Within r2SCAN+U, Rb3SrCe2O6 in No. 12 is found to have a per-atom electron population of the occupied Rb(4p) states of 5.9, a barycentre of the filled part of the Rb 4p band referenced to the Fermi energy of -12.40 eV, a per-atom electron population of the occupied Ce(5d) states of 1.4, a barycentre of the filled part of the Ce 5d band referenced to the Fermi energy of -3.95 eV, a per-atom electron population of the occupied Ce(4f) states of 1.0 and a barycentre of the filled part of the Ce 4f band referenced to the Fermi energy of -1.42 eV.
Mg2AgSn2 in No. 65 was studied in DFT (r2SCAN), where its per-atom electron population of the occupied Ag(4d) states equals 9.9, its barycentre of the filled part of the Ag 4d band referenced to the Fermi energy equals -5.52 eV, its per-atom electron population of the occupied Sn(5s) states equals 1.7, its barycentre of the filled part of the Sn 5s band referenced to the Fermi energy equals -6.90 eV, its per-atom electron population of the occupied Sn(5p) states equals 2.8 and its barycentre of the filled part of the Sn 5p band referenced to the Fermi energy equals -3.05 eV.
LaZnAsSe in No. 166 was studied in r2SCAN+rVV10, where its per-atom electron population of the occupied La(5d) states equals 1.9, its per-atom electron population of the occupied La(4f) states equals 0.2, its mean energy of the filled lanthanum 4f states measured from the valence band edge equals -1.18 eV, its per-atom electron population of the occupied Zn(3d) states equals 10, its mean energy of the filled zinc 3d states measured from the valence band edge equals -7.09 eV and its per-atom electron population of the occupied As(4s) states equals 1.7.
BaCu5AgP2 in No. 123 was studied in DFT (r2SCAN), where its per-atom electron population of the occupied P(3p) states equals 4.4 and its barycentre of the filled part of the P 3p band referenced to the Fermi energy equals -3.64 eV.
Zr2TiIn3 in Cmmm was studied in DFT (r2SCAN), where its per-atom electron population of the occupied Zr(4d) states equals 3.2, its barycentre of the filled part of the Zr 4d band referenced to the Fermi energy equals -1.68 eV, its per-atom electron population of the occupied Ti(3d) states equals 2.8, its barycentre of the filled part of the Ti 3d band referenced to the Fermi energy equals -1.35 eV, its per-atom electron population of the occupied In(5s) states equals 1.1 and its barycentre of the filled part of the In 5s band referenced to the Fermi energy equals -6.24 eV.
YRh5In4 in No. 123 was studied in DFT (r2SCAN), where its per-atom electron population of the occupied Y(4d) states equals 2.0, its barycentre of the filled part of the Y 4d band referenced to the Fermi energy equals -2.80 eV, its per-atom electron population of the occupied Rh(4d) states equals 8.5, its barycentre of the filled part of the Rh 4d band referenced to the Fermi energy equals -2.51 eV, its per-atom electron population of the occupied In(5s) states equals 1.0 and its barycentre of the filled part of the In 5s band referenced to the Fermi energy equals -6.88 eV.
Within DFT (r2SCAN), Y2Au3Al in Fmmm is found to have a per-atom electron population of the occupied Y(4d) states of 2.1, a barycentre of the filled part of the Y 4d band referenced to the Fermi energy of -2.63 eV, a per-atom electron population of the occupied Au(5d) states of 9.6, a barycentre of the filled part of the Au 5d band referenced to the Fermi energy of -4.95 eV, a per-atom electron population of the occupied Al(3p) states of 2.5 and a barycentre of the filled part of the Al 3p band referenced to the Fermi energy of -2.75 eV.
Within DFT (r2SCAN), YMgB14 in No. 74 is found to have a per-atom electron population of the occupied Y(4d) states of 1.9, a barycentre of the filled part of the Y 4d band referenced to the Fermi energy of -4.86 eV, a per-atom electron population of the occupied B(2p) states of 2.4 and a barycentre of the filled part of the B 2p band referenced to the Fermi energy of -6.50 eV.